Simulation summary

With r2SCAN meta-GGA, we obtain for BaDy2CuO5 [Pnma] a B/G ratio of 1.87, a vl of 5.33 km s⁻¹, a shear wave velocity of 2.98 km s⁻¹, a mean sound speed of 3.32 km s⁻¹, a characteristic Debye temperature Θ of 414 K and a κL,min of 1.1 W/(m K).

With r2SCAN meta-GGA, we obtain for HfPdAu [P4/nmm] (remark: metallic, and in good metals electrons carry most of the heat) a B/G ratio of 2.67, a vl of 4.16 km s⁻¹, a shear wave velocity of 2.08 km s⁻¹, a mean sound speed of 2.34 km s⁻¹, a characteristic Debye temperature Θ of 268 K and a κL,min of 0.69 W/(m K).

Calculations on Ba2YFe3O8 [P4/mmm] with r²SCAN+U yield a B/G ratio of 1.92, a vl of 6.38 km s⁻¹, a shear wave velocity of 3.53 km s⁻¹, a mean sound speed of 3.94 km s⁻¹, a characteristic Debye temperature Θ of 498 K and a κL,min of 1.4 W/(m K).

With r²SCAN+rVV10, we obtain for Ba₂Ag₄Sb₃As [P-4m2] (remark: metallic, and in good metals electrons carry most of the heat) a B/G ratio of 3.11, a vl of 3.46 km s⁻¹, a shear wave velocity of 1.64 km s⁻¹, a mean sound speed of 1.85 km s⁻¹, a characteristic Debye temperature Θ of 186 K and a κL,min of 0.43 W/(m K).